{"formula": "metal-insulator-metal stack (amorphous HfO2, TiN(001) electrodes, O excess of 5.2 atoms/nm²)", "case": "N atom (bonded to 6 Ti at 2.11 to 2.14 Å; 3.5 Å from the defect's centre; 4.3 Å into the electrode from the electrode's outer plane) at interstitial H (3.2 Å into the electrode from the electrode's outer plane) in a stack", "xc": "r2SCAN ΔSCF", "remark": "atoms' shifts narrowly missed their lab check; one small model of the interface; the stack has a lower, rebuilt form", "XPS binding energy of N 1s with respect to the Fermi level, calibrated to a single experimental line [eV]": 397.20, "N 1s binding energy shift with respect to the average peak position within the electrode without the defect [eV]": -0.09}
{"formula": "gaseous YH2(NH2)", "case": "name: amidodihydridoyttrium", "xc": "ωB97M-V//ωB97X-D3(BJ)", "remark": "not checked against measurements", "vertical ionization potential [eV]": 9.14, "adiabatic ionization energy (rearranged cation) [eV]": 6.93, "E(neutral) − E(anion) with both at the neutral equilibrium geometry [eV]": 0.20, "adiabatic electron affinity [eV]": 0.47, "VDE (anion) [eV]": 0.62}
{"formula": "non-crystalline Ga-Zn oxide of metal composition Ga:Zn = 5:1", "case": "O atom (bonded to 3 Ga at 1.83 to 1.90 Å), pristine, quenched model 1", "xc": "HSE06 on r2SCAN geometries", "remark": "such values missed their lab check; a learned potential made the glass", "¹⁷O C_Q [MHz]": 6.81}
{"formula": "the reaction Ni(tmeda)Cl2* → Ni(CH3N(CH2)CH2CH2N(CH3)CH3)Cl2* + H* on Ni/Si-terminated NiSi(111) precovered with 2.6 Si per nm²", "case": "1.54 nm² cell, tmeda: tetramethylethylenediamine", "xc": "r2SCAN+rVV10//rev-vdW-DF2", "remark": "the same calculation in rev-vdW-DF2 missed its lab check on clean surfaces' barriers; an adsorbed state may be short-lived; may be bound too weakly, as this method favours another spin", "ETS − EIS, with the adsorbed reactant as initial state [eV]": 2.24}
{"formula": "4H-silicon carbide", "case": "diffusion of interstitial Ru, path: the lowest for long-range travel within one plane, charge 0", "xc": "DFT-PBEsol", "remark": "not checked against measurements", "Em [eV]": 1.63}
{"formula": "amorphous In-Zn oxide (In:Zn = 1:3)", "case": "O atom (bonded to 1 In and 3 Zn; 3.36 Å from the defect) at an O vacancy (charge 0; the missing O was bonded to 1 In and 3 Zn; nearest metals Zn at 1.7 Å, Zn at 1.8 Å, In at 2.0 Å, Zn at 2.4 Å and In at 3.3 Å)", "xc": "HSE06 on r2SCAN geometries", "remark": "such values missed their lab check; a learned potential made the glass", "¹⁷O C_Q [MHz]": -2.65}
{"formula": "am-InGaZnO4", "case": "O atom (bonded to 2 In, 1 Ga and 1 Zn; 3.20 Å from the defect) at an O vacancy (charge 0; the missing O was bonded to 1 In, 1 Ga and 2 Zn; nearest metals Ga at 1.8 Å, In at 2.3 Å, Zn at 2.5 Å, Zn at 2.5 Å and Zn at 3.2 Å)", "xc": "LAK on r2SCAN geometries", "remark": "such values missed their lab check; a learned potential made the glass", "¹⁷O C_Q [MHz]": 3.28}
{"formula": "the reaction Mo((CH3)3CN)2(HN(CH3)2)(N(CH3)2)(NH)* → Mo((CH3)3CN)2(N(CH3)2)(NH)* + HN(CH3)2* on Mo/N-terminated β-Mo2N(001)", "xc": "optB88-vdW//rev-vdW-DF2", "remark": "this method puts whole depositions too far uphill; the program warned about an electronic state", "ΔEr (each adsorbed species calculated separately) [eV]": -1.73}
{"formula": "gaseous CHBr", "case": "name: bromomethylene", "xc": "PBE0-D3(BJ)//ωB97X-D3(BJ)", "remark": "not checked against measurements", "VDE (anion) [eV]": 1.88}
{"formula": "baddeleyite-type hafnium oxide", "case": "Hf-site Mg, defect charge -2, conc. 1E20 cm-3, w/o free-carrier scattering, directional avg.", "xc": "HSE06 (partly with r2SCAN force constants) + T-matrix and Boltzmann transport", "remark": "the same calculation in r2SCAN missed its lab check on dopants that give free carriers; the defect's scattering is probably a little low; the host's anharmonic force constants fit less well than usual", "κph at 300 K for a 20 nm phonon-boundary scattering length [W/m-K]": 4.75, "κph at 300 K for a 100 nm phonon-boundary scattering length [W/m-K]": 7.08, "κph at 300 K for a 1000 nm phonon-boundary scattering length [W/m-K]": 9.73}
{"formula": "(111) face of TiN with a full O adlayer, one-third H-capped, occupying the positions of the missing next N layer", "case": "C atom (in C4H12N, which has no bond to the surface; bonded to 2 H and 2 C; one of 2 alike) of reacted BuNH2 (turned into C4H12N (with H from the slab, with no bond to the surface)), adsorption density 1.08 nm⁻²", "xc": "PBEsol ΔSCF on r2SCAN+rVV10 geometries", "remark": "its lab check passed, but had no case like this; an idealized termination; other products may be lower; the hole is probably overscreened in this small cell; a charge-transfer final state, so the main line may lie higher", "Fermi-referenced C 1s XPS binding energy calibrated to a single measured peak [eV]": 286.51}
{"formula": "gaseous MoCpMe2", "case": "name: (cyclopentadienyl)dimethylmolybdenum", "xc": "PBE0-D3(BJ)//ωB97X-D3(BJ)", "remark": "a ground state's spin is unsure", "electronic energy of the doublet relative to the quartet [eV]": 0.23}
{"formula": "bare Ru(0001)", "case": "band of the Mo-O stretch of O bonded to Mo and Ru (one mode per cell) at the reacting site after the step MoO2Cl2 → MoOCl2* + O*, 1.0 nm² cell", "xc": "r2SCAN+rVV10", "remark": "the product may have lower forms", "⟨d⟩ of the stretching bonds [Å]": 1.756, "Cartesian interatomic force constant along the bond [eV/Å²]": 31.2}
{"formula": "SiF4 adsorbed at the Si-terminated (011) face of MnP-structured RhSi, with axes b < a < c", "xc": "rev-vdW-DF2", "change in zero-point vibrational energy (ZPVE) upon adsorption [eV]": 0.02, "net charge of the adsorbed species by Bader analysis [e]": -0.06, "adsorption-induced work function shift Δφ for a surface area of 1.58 nm² per adsorbate [eV]": 0.00, "highest harmonic vibrational frequency of the adsorbate [cm-1]": 977}
{"formula": "Ni2Si", "sg": "Pnma", "case": "O migration by the interstitial mechanism, at the highest saddle for diffusion in three dimensions, O next to 1 Si and 2 Ni", "xc": "DFT-r2SCAN", "remark": "rough, from a coarse k-mesh", "Ω_rel [Å3]": 11.2}
{"formula": "amorphous In-Ga-Zn-O (In:Ga:Zn = 3:1:1)", "case": "In atom (bonded to 6 O; 3.38 Å from the defect) at interstitial H (charge -1; as H on metal; nearest metals Ga at 1.7 Å, In at 1.8 Å, Zn at 2.7 Å, In at 3.2 Å and In at 3.3 Å)", "xc": "LAK on r2SCAN geometries", "remark": "such values missed their lab check, which had only other elements; a learned potential made the glass; usually not the lowest form at this charge", "¹¹⁵In nuclear quadrupole coupling constant (C_Q) [MHz]": 167}